{"formula": "TlZnAsO4", "sg": "P2_1", "xc": "r²SCAN+rVV10", "energy of formation [eV per atom]": -1.45}
{"formula": "Sr2H3I", "sg": "P-3m1", "xc": "r²SCAN+rVV10", "energy of formation [eV per atom]": -1.04}
{"formula": "K2P3", "sg": "Fmmm", "xc": "r²SCAN+rVV10", "energy of formation [eV per atom]": -0.56}
{"formula": "NaNbO2", "sg": "P63/mmc", "xc": "HSE06", "energy of formation [eV per atom]": -2.32}
{"formula": "HgSnSbAs", "sg": "Cc", "xc": "r²SCAN+rVV10", "energy of formation [eV per atom]": 0.01}
{"formula": "Zr4CuC2N", "sg": "R-3m", "xc": "r2SCAN", "energy of formation [eV per atom]": -1.01}
{"formula": "Cs4Mg3Cl10", "sg": "I4/mmm", "xc": "r²SCAN+rVV10", "energy of formation [eV per atom]": -2.34}
{"formula": "Pd20Hg3P6", "sg": "Fm-3m", "xc": "r2SCAN", "energy of formation [eV per atom]": -0.45}
{"formula": "CaMgSi2N4", "sg": "I-4", "xc": "r2SCAN", "energy of formation [eV per atom]": -1.33}
{"formula": "TiV2O6", "sg": "Cm", "xc": "HSE06", "energy of formation [eV per atom]": -2.71}
{"formula": "Ba2GaTe4", "sg": "P21/c", "xc": "r²SCAN+rVV10", "energy of formation [eV per atom]": -1.36}
{"formula": "Mg3SbN", "sg": "Pm-3m", "xc": "r2SCAN", "energy of formation [eV per atom]": -0.76}
{"formula": "Ba7TiTa8O16N8", "sg": "Pm", "xc": "r2SCAN", "energy of formation [eV per atom]": -2.53}
{"formula": "Ag6AuSn", "sg": "Pmm2", "xc": "r²SCAN+rVV10", "energy of formation [eV per atom]": -0.02}
{"formula": "Sr7ZrSi6O21", "sg": "R-3", "xc": "r2SCAN", "energy of formation [eV per atom]": -3.29}
{"formula": "MoPd12", "sg": "Im-3", "xc": "r2SCAN", "energy of formation [eV per atom]": 0.01}